DFT results

We ran ωB97M-V/SMD//B3LYP-D4 with no outer waters on [Pd(C3H4N2)2(H2O)2]²⁺ in aqueous solution (square planar, singlet, ligand bound by 2 ring N, protonated at ring N ×2; ligand, in any protonation state: imidazole) and found that its intrinsic atomic orbital partial charge on palladium is 0.96 e, its mean intrinsic atomic orbital charge per imidazole ligand is 0.34 e, its average net charge per water ligand from IAO population analysis is 0.18 e and its IAO partial charge of the most positively charged hydrogen atom is 0.448 e.